When ordered Mg0.5Hg0.25Zn0.25Te in No. 156 is calculated with PET-OMat-S (machine-learned potential), the mean atomic volume is 33.8 Å3/atom.
When NbMoVS6 in No. 8 (+1% biaxial strain in the (001) plane) is calculated with r²SCAN+D3(BJ), the density of states within about 0.2 eV of the Fermi energy is 0.395 states/eV per atom, the E_strain is 2.971 meV/atom and the half-trace of the in-plane stress tensor (compression negative) is 2.508 GPa.
We ran HSE on Ga2TaBiO8 in Cmmm and found that its theoretical band gap is 1.76 eV.
We ran HSE on MnP-type ZrTe in Pnma and found that its theoretical band gap is 0.00 eV.
We ran HSE on Mn5Mg2Se2Te5 in No. 160 (remark: not the ground state) and found that its maximum local spin moment is 4.686 μB.
When Al2SrC2 in No. 164 (+0.5% biaxial strain in the (0001) plane) is calculated with r²SCAN, the lattice parameter a is 3.536 angstrom, the lattice constant c is 6.576 angstrom, the density is 3.862 g/cm3, the average nearest-neighbor distance is 2.246 angstrom, the shortest bond length from C to its first coordination sphere is 2.096 angstrom and the longest C–X distance (X = first-shell neighbor) is 2.134 angstrom.
When MgAl2Te4 in R-3m is calculated with BEEF-vdW (remark: without LO-TO splitting), the maximum zone-center phonon frequency (no LO-TO splitting) is 385 cm⁻¹.
When Ru2YGeSi in No. 107 is calculated with MS2, the formation enthalpy is -0.75 eV atom⁻¹.
When LiRh2Ti in No. 123 is calculated with HSE, the theoretical band gap is 0.00 eV.
When Ag3CrTe4 in No. 215 is calculated with MS2, the magnetic moment is 0.16 Bohr magnetons per atom.
When Al6P5As in No. 156 is calculated with MS2, the electron effective mass is 0.33 m0.
We ran PET-OMat-S (machine-learned potential) on GaInAuCa in No. 12 (at 3 GPa) (remark: without LO-TO splitting) and found that its maximum zone-center phonon frequency (no LO-TO splitting) is 201 cm⁻¹.
When Zn5HgCdS7 in No. 160 is calculated with r²SCAN, the density is 4.839 g/cm3, the average nearest-neighbor distance is 2.356 angstrom, the lattice parameter a is 3.895 angstrom, the lattice constant c is 67.74 angstrom and the average distance from the S site to its 4 nearest neighbors is 2.400 angstrom.
We ran r²SCAN on Ga2Se2Te in No. 109 (-1% uniaxial strain along [001]) and found that its lowest optical phonon frequency at Γ (imaginary shown as negative) is 45.38 cm⁻¹, its orientation-averaged phonon thermal conductivity at 300 K is 3.149 W/(m·K), its lattice thermal conductivity κ⊥ (normal to c) at 300 K is 3.240 W/(m·K), its c-axis lattice thermal conductivity at 300 K is 2.969 W/(m·K) and its directionally averaged lattice thermal conductivity at 300 K without isotope scattering is 3.197 W/(m·K).
We ran r²SCAN on Rb2KP in No. 225 and found that its lowest optical phonon frequency at Γ (imaginary shown as negative) is 58.40 cm⁻¹.
We ran GGA-PBEsol on PdBaTe in No. 216 (on the lattice of CaPdTe) and found that its lowest optical phonon frequency at Γ (imaginary shown as negative) is 129.6 cm⁻¹.
We ran optB88-vdW on AlAsGeSe in No. 156 (on the lattice of AlAsSiSe) (remark: without LO-TO splitting) and found that its maximum zone-center phonon frequency (no LO-TO splitting) is 410 cm⁻¹.
When IrPd2Mo in No. 63 is calculated with PET-OMAD-S (machine-learned potential), the bulk modulus B0 is 261 GPa.
When NaKRbSb in No. 186 is calculated with HSE (remark: without LO-TO splitting), the maximum zone-center phonon frequency (no LO-TO splitting) is 145 cm⁻¹.
When YInSc3N5 in No. 160 is calculated with r²SCAN+rVV10, the theoretical band gap is 0.86 eV.
We ran LAK on SnCd2Se2S2 in No. 42 and found that its mean atomic volume is 29.7 Å3/atom.
We ran HSE on ordered Mo0.25W0.75O3 in No. 6 (-0.8% biaxial strain in the (001) plane) (remark: doubtful: two programs disagree under PBEsol) and found that its theoretical lowest direct band-gap energy E_dir is 2.761 eV.
We ran SevenNet-0 (machine-learned potential) on Gd2YAg2Al in I4mm and found that its shear modulus (VRH average) is 15.53 GPa, its Hill Young's modulus EH is 42.95 GPa, its highest Γ-point phonon frequency of the simulation cell is 205.7 cm⁻¹, its mixing energy relative to Y3Ag2Al and Gd3Ag2Al in the P4/mmm structure is 1.454 meV/atom, its Poisson's ratio (Voigt–Reuss–Hill average) is 0.383 and its polycrystalline longitudinal elastic wave velocity vl is 3.359 km s⁻¹.
We ran LDA on TaAlPb2O6 in No. 225 and found that its electron effective mass is 0.26 m0.